First-principles data

r2SCAN run on AlAgLi2 (F-43m) finished: temperature coefficient of resistivity at 300 K = 0.39 % per K, ρ(77 K) = 0.87 uOhm cm, ρ_wire (8 nm, 300 K, best of three axes) = 18 uOhm cm, current-weighted average electron MFP ⟨ℓ⟩ at 300 K = 14 nm, τ_Drude (300 K) = 12 fs, electronic contribution to the thermal conductivity at 300 K (Wiedemann–Franz law) = 110 W/mK
HSE06+SOC run on CdBaPF (P4/nmm) finished: undoped electrical conductivity over relaxation time along the a axis at 900 K = 0.00013 ×10¹⁸ per Ω m s, relaxation-time-normalized electrical conductivity of the undoped crystal parallel to the c axis at 900 K = 1e-05 ×10¹⁸ per Ω m s
r2SCAN run on AgLaO2 (R-3m) finished: static k value = 12
r2SCAN+U run on Sr2MnWO6 (P21/c), at 300 K finished: lattice component of thermal conductivity (κl) = 2.8 W/mK, lattice thermal conductivity without isotope scattering = 2.8 W/mK, lattice thermal conductivity at a grain size of 100 nm = 2.2 W/mK, lattice thermal diffusivity = 1.1 mm²/s, constant-volume heat capacity = 2.59 MJ/(m³ K), specific-heat-weighted anharmonic phonon linewidth in percent of frequency = 3.3
r2SCAN+SOC run on ordered Hf0.5Ti0.5O2 (I4_1md), electrons as charge carriers finished: S at carrier concentration 1e+18 cm⁻³ and T = 900 K = -877 uV/K, S at carrier concentration 1e+19 cm⁻³ and T = 900 K = -679 uV/K, S at carrier concentration 1e+20 cm⁻³ and T = 900 K = -480 uV/K, S at carrier concentration 1e+21 cm⁻³ and T = 900 K = -282 uV/K
r2SCAN run on MgSe2O5 (Pbcn), calculated at 600 K finished: κph ∥ a = 2.0 W/mK, phonon thermal conductivity along b = 1.4 W/mK, c-axis lattice thermal conductivity = 1.7 W/mK
HSE06+SOC run on CuSbS3 (R-3) finished: undoped electrical conductivity over relaxation time along the a axis at 600 K = 0.0023 ×10¹⁸ per Ω m s, undoped electrical conductivity over relaxation time along the a axis at 900 K = 0.071 ×10¹⁸ per Ω m s, relaxation-time-normalized electrical conductivity of the undoped crystal parallel to the c axis at 600 K = 0.00059 ×10¹⁸ per Ω m s, relaxation-time-normalized electrical conductivity of the undoped crystal parallel to the c axis at 900 K = 0.013 ×10¹⁸ per Ω m s
r2SCAN run on In2Ba (Imma) finished: critical temperature for superconductivity with Coulomb parameter μ* = 0.10 = 0.00 K, critical temperature for superconductivity with Coulomb parameter μ* = 0.16 = 0.00 K
r2SCAN+rVV10 run on La2NI3 (C2/m), calculated at 300 K finished: frequency below which phonons contribute 50% of κL in 100 nm grains = 42 cm-1, frequency below which phonons contribute 90% of κL in 100 nm grains = 138 cm-1
r2SCAN run on Al5Mo (P6_322), calculated at 300 K (remark: metallic, and in good metals electrons carry most of the heat; the lattice part leaves out scattering by electrons, so may be too high) finished: electronic contribution to the thermal conductivity at 300 K (Wiedemann–Franz law) = 62 W/mK, κph ∥ a = 11 W/mK, phonon thermal conductivity along b = 11 W/mK, c-axis lattice thermal conductivity = 14 W/mK
r2SCAN run on Na2Ca(SO4)2 (C2/c) finished: Na RMS displacement per axis at 298 K = 0.141 Å, Ca RMS displacement per axis at 298 K = 0.098 Å, S RMS displacement per axis at 298 K = 0.092 Å, O RMS displacement per axis at 298 K = 0.125 Å
HSE06 run on NaPO3NH3 (P6_3) finished: high-frequency dielectric constant = 2.36, refractive index (RI) = 1.54, linear birefringence = 0.036, reflectivity below the band gap = 0.045, high-frequency polarizability α∞ = 6.38 Å³ per formula unit